Simulation summary

SevenNet-0 (machine-learned potential) run on CsCd2GaSe4 (I-42m) finished: volume = 31.2 Å^3/atom
LDA run on MoRhPt (I4mm) finished: volume = 14.3 Å^3/atom
LDA run on FrNa2TaO4 (I-42m) finished: volume = 17.4 Å^3/atom
rVV10 run on RhCu2Mg3 (P4/mmm) finished: volume = 15.6 Å^3/atom
r2SCAN run on V5Ag (Cmmm) finished: volume = 13.9 Å^3/atom
AM05 run on Cu2CdSnS2Se2 (C2) finished: volume = 22.5 Å^3/atom
r2SCAN+D3(BJ)-ATM run on ordered Hf2Ge0.5Si0.5 (I422) finished: volume = 18.7 Å^3/atom
SCAN run on ordered Si0.5Ge0.1Sn0.4 (I-4m2), at a pressure of 4 GPa finished: volume = 24.7 Å^3/atom